Calculated properties

TASK on r2SCAN geometries predicts that anatase TiO2 (I41/amd) doped with Zr on 6.25% of the Ti sites (1.8×10²¹ cm⁻³) (regularly spaced neutral dopants, constrained to the pristine r2SCAN cell, no SO coupling) (remark: the same calculation in HSE06 missed its lab check) has a calculated change in the band gap on doping (between the host-like band edges) of 0.058 eV.

ωB97M-V/SMD//B3LYP-D4 with 12 explicit outer waters and a learned potential's vibrations predicts that the aqueous conversion of [Ba(C3H3O4)(H2O)8]⁺ (tricapped trigonal prismatic, singlet, ligand bound by 1 carboxyl O, protonated at carboxyl O) to [Ba(C3H3O4)(H2O)6]⁺ (dodecahedral, singlet, ligand bound by 2 carboxyl O, protonated at carboxyl O) (balanced by liquid water; ligand, in any protonation state: malonate) (remark: not checked against measurements; unsure by about 10 kJ/mol) has a standard Gibbs energy change at 25 °C of 8.0 kJ/mol.

LAK ΔSCF on r2SCAN geometries gives a Zn atom (neighbours O at 1.93, 2.00, 2.01 and 2.05 Å; nearest metal Zn at 3.02 Å) in amorphous indium-zinc oxide (1:1 In:Zn) (non-defective cell, melt-quench realization 6) (remark: not checked against measurements; a learned potential made the glass) a core-level Zn 2p binding-energy shift (relative to its element's mean in the defect-free film) of 0.22 eV.

RPBE + transition-state theory with a kT/h prefactor predicts that a vacant O site near the interface of Al-doped HfO2/SiO2 on Si(001) (0.8 Å into the amorphous SiO2 from interface 2, the first interface of SiO2 with HfO2, total charge 0, reaction: Si-Si + H2 → Si-H + H-Si) (remark: one path at one site in one model; may include a change elsewhere in the stack; not checked against measurements) has a log10 of the zero-point-corrected forward rate per second (at 125 °C) of -21.0, a log10 of the zero-point-corrected forward rate per second (at 400 °C) of -6.9, a log10 of the zero-point-corrected reverse rate per second (at 125 °C) of -17.0 and a log10 of the zero-point-corrected reverse rate per second (at 400 °C) of -4.6.

r2SCAN predicts that CoAl in Pm-3m (under a constant hydrostatic tension of 2 GPa, in tension along [111], other stresses relaxed, stress and strain counted from the hydrostatic state) (remark: run without spin, though a magnetic state lies lower at the highest stress) has a strain enthalpy (at 1% tensile strain) of 1.2 meV/atom, a strain enthalpy (at 2.5% tensile strain) of 7.5 meV/atom, a strain enthalpy (at 5% tensile strain) of 28.0 meV/atom, a strain enthalpy (at 7.5% tensile strain) of 58.6 meV/atom, a strain enthalpy (at 10% tensile strain) of 96.7 meV/atom and a strain enthalpy (at 12.5% tensile strain) of 140.2 meV/atom.

r2SCAN predicts that Y-doped Σ5 (001) twist grain boundary in fcc Cu (1 solute atom per 0.64 nm²) (remark: not checked against measurements) has a free-surface segregation energy from a substitutional site in bulk Cu (negative if bound) (solute at its most stable site on either fracture surface) of -2.07 eV.

RPBE//r2SCAN+rVV10 predicts that the reaction O(surface) + Cl2(g) → 2 Cl(surface) + 1/2 O2(g) on rearranged form of bare monoclinic ZrO2(001), after replacing 0.9 O per nm² by 2 Cl each (1.07 nm² cell) (remark: not checked against measurements) has a mean reaction energy (from zero up to this coverage) of -1.48 eV.

r2SCAN+rVV10//rev-vdW-DF2 gives the reaction SiH4* → SiH3* + H* on Si-terminated CoSi2(111) precovered with 2.7 Me-amd per nm² (1.49 nm² cell, Me-amd: N,N'-dimethylacetamidinate) (remark: the same calculation in rev-vdW-DF2 missed its lab check on clean surfaces' barriers; the layer has a lower arrangement that the search missed; counts from the reactant's rearranged layer) an energy of the transition state relative to the gas-phase reactant of 0.04 eV.